SiMeCl3 adsorbed on α-quartz SiO2(0001) with 9.7 geminal silanols per nm², adsorbed as the whole molecule, 0.70 per square nanometre by rev-vdW-DF2//r2SCAN+rVV10 (remark: the same calculation in r2SCAN+rVV10 missed its lab check) → binding energy to the surface (negative if bound) -0.31 eV
CH2CCH2 adsorbed on Si-terminated tetragonal WSi2(112) by rev-vdW-DF2 (remark: this method missed its lab check) → ΔE_ads (negative for stable adsorption) -2.00 eV, formation energy ΔEf with respect to gaseous CH4 and H2 2.70 eV
S(ads) on amorphous Al2O3, OH coverage 7.2 groups/nm², adsorbate density 0.90 nm^-2 by HSE06-D3//r2SCAN+rVV10 (remark: not checked against measurements; one small patch, and a learned potential made the glass; the surface is metastable, as it has a lower form; at best metastable, as a reacted form is lower in r2SCAN+rVV10) → binding energy to the surface (negative if bound) -1.58 eV
atomic Cl adsorbed on amorphous Si3N4 with 4.3 F and 4.3 NH per nm², adsorbate density 0.86 nm^-2 by rev-vdW-DF2//r2SCAN+rVV10 (remark: not checked against measurements; one small patch, and a learned potential made the glass; the surface is metastable, as it has a lower form; a bond of the surface opens) → binding energy to the surface (negative if bound) -2.28 eV, ΔE_ads relative to ½ Cl2(g) -0.86 eV
HfCl4 adsorbed on the clean anatase TiO2(101) surface, adsorbed as the whole molecule, 0.86 per square nanometre by rev-vdW-DF2//r2SCAN+rVV10 (remark: not checked against measurements) → binding energy to the surface (negative if bound) -2.09 eV
adsorbed CO2 on Ru(0001) with preadsorbed O at 9.8 atoms/nm², surface cell area 1.02 nm² by optB88-vdW//rev-vdW-DF2 (remark: the same calculation in rev-vdW-DF2 missed its lab check on clean surfaces) → ΔE_ads (negative for stable adsorption) -0.28 eV
ZrCl4 on an isolated h-BN monolayer (no support), adsorbed as the whole molecule, 0.74 per square nanometre by ωB97M-V//r2SCAN+rVV10 (remark: not checked against measurements) → binding energy to the surface (negative if bound) -0.49 eV
BF3 on AlN(0001) with the top Al atoms 75% NH2- and 25% NH3-covered, adsorbed as the whole molecule, 1.00 per square nanometre by RPBE-D3//r2SCAN+rVV10 (remark: not checked against measurements; the slab has an unscreened polarization field) → binding energy to the surface (negative if bound) -0.95 eV